{"compound": "CaSn2P2", "space_group": "R-3m", "method": "r2SCAN+rVV10", "ρλ product along the least favorable axis [×10⁻¹⁶ Ω m²]": 218}
{"compound": "AgZn2", "space_group": "Cm", "method": "r2SCAN", "ρλ product along the least favorable axis [×10⁻¹⁶ Ω m²]": 11.3}
{"compound": "BaLaMg2In2", "space_group": "P-3m1", "method": "r2SCAN", "ρλ product along the least favorable axis [×10⁻¹⁶ Ω m²]": 105}
{"compound": "HfZr2Pd4As4", "space_group": "Pm", "method": "r2SCAN", "ρλ product along the least favorable axis [×10⁻¹⁶ Ω m²]": 261}
{"compound": "BaLa3Se4", "space_group": "Cmmm", "method": "r2SCAN+rVV10", "ρλ product along the least favorable axis [×10⁻¹⁶ Ω m²]": 20.4}
{"compound": "Sc5IrGa2", "space_group": "I4/mcm", "method": "r2SCAN", "ρλ product along the least favorable axis [×10⁻¹⁶ Ω m²]": 43.3}
{"compound": "Cm2Sb", "space_group": "I4/mmm", "method": "r2SCAN+rVV10", "ρλ product along the least favorable axis [×10⁻¹⁶ Ω m²]": 37.2, "current spin polarization [%]": 61}
{"compound": "Y2AuGa", "space_group": "Amm2", "method": "r2SCAN", "ρλ product along the least favorable axis [×10⁻¹⁶ Ω m²]": 50.7}
{"compound": "V2AlSb3", "space_group": "P-4m2", "method": "r2SCAN", "ρλ product along the least favorable axis [×10⁻¹⁶ Ω m²]": 96.4}
{"compound": "Y4Ga3Si", "space_group": "Pmm2", "method": "r2SCAN", "ρλ product along the least favorable axis [×10⁻¹⁶ Ω m²]": 49.2, "current spin polarization [%]": 42}
{"compound": "SrMg9Al2", "space_group": "I41/amd", "method": "r2SCAN", "ρλ product along the least favorable axis [×10⁻¹⁶ Ω m²]": 23.0}
{"compound": "La3Ir2In3", "space_group": "P-62m", "method": "r2SCAN", "ρλ product along the least favorable axis [×10⁻¹⁶ Ω m²]": 26.6}
{"compound": "CrFeCoGe", "space_group": "Imm2", "method": "r2SCAN", "ρλ product along the least favorable axis [×10⁻¹⁶ Ω m²]": 31.0}
{"compound": "Cr2GeC (chromium germanium carbide)", "space_group": "R-3m", "method": "r2SCAN", "ρλ product along the least favorable axis [×10⁻¹⁶ Ω m²]": 112}
{"compound": "Cu4Au3", "space_group": "I4/mmm", "method": "r2SCAN", "ρλ product along the least favorable axis [×10⁻¹⁶ Ω m²]": 9.82}
{"compound": "CuIn", "space_group": "Cmcm", "method": "r2SCAN", "ρλ product along the least favorable axis [×10⁻¹⁶ Ω m²]": 9.79}
{"compound": "Ca2CrPt4Ge3", "space_group": "P-4m2", "method": "r2SCAN", "ρλ product along the least favorable axis [×10⁻¹⁶ Ω m²]": 136}
{"compound": "Al5Ge", "space_group": "Cmmm", "method": "r2SCAN", "ρλ product along the least favorable axis [×10⁻¹⁶ Ω m²]": 6.87}
{"compound": "Zr5C3As2", "space_group": "R-3m", "method": "r2SCAN", "ρλ product along the least favorable axis [×10⁻¹⁶ Ω m²]": 69.4}
{"compound": "Ni7AlP2", "space_group": "I4/mmm", "method": "r2SCAN", "ρλ product along the least favorable axis [×10⁻¹⁶ Ω m²]": 18.2}
{"compound": "SrCaZnSi3", "space_group": "Fmmm", "method": "r2SCAN", "ρλ product along the least favorable axis [×10⁻¹⁶ Ω m²]": 45.1}
{"compound": "Mg2Ir3Al9", "space_group": "Cmcm", "method": "r2SCAN", "ρλ product along the least favorable axis [×10⁻¹⁶ Ω m²]": 28.2}
{"compound": "UCr6P4", "space_group": "P-6m2", "method": "r2SCAN", "ρλ product along the least favorable axis [×10⁻¹⁶ Ω m²]": 72.5}
{"compound": "Sr2Pt2Ga", "space_group": "Immm", "method": "r2SCAN", "ρλ product along the least favorable axis [×10⁻¹⁶ Ω m²]": 51.6}